Computed values

non-crystalline SiO2 with 4.1 surface OH groups per square nanometer, dimethylbis(methylcyclopentadienyl)hafnium adsorbed on a full inhibitor layer of acetic acid (bound by AcOH + OH* → C2H3O2* + H2O; 3.4 per nm²), less one molecule per cell,, 1.45 nm² supercell by transition-state theory on rev-vdW-DF2//r²SCAN+rVV10 (remark: not checked against measurements; one patch of a glass that a learned potential made; the slab has a lower form; with estimated vibrations) -> Arrhenius desorption activation energy of the intact molecule at 250 °C 0.60 eV, 150 °C rate constant for desorption as the intact molecule, as log10(k/s⁻¹) 11.2, 250 °C rate constant for desorption as the intact molecule, as log10(k/s⁻¹) 12.6
non-crystalline HfO2 with 6.7 surface OH groups per square nanometer, bis(ethylcyclopentadienyl)ruthenium adsorbed on a full inhibitor layer of (dimethylamino)trimethylsilane (bound by SiMe3(NMe2) + H* → SiC3H9* + C2H7N; 2.5 per nm²), 1.19 nm² supercell by transition-state theory on optB88-vdW//r²SCAN+rVV10 (remark: not checked against measurements; one patch of a glass that a learned potential made; with estimated vibrations) -> Arrhenius desorption activation energy of the intact molecule at 250 °C 1.05 eV, 150 °C rate constant for desorption as the intact molecule, as log10(k/s⁻¹) 5.7, 250 °C rate constant for desorption as the intact molecule, as log10(k/s⁻¹) 8.1, 350 °C rate constant for desorption as the intact molecule, as log10(k/s⁻¹) 9.7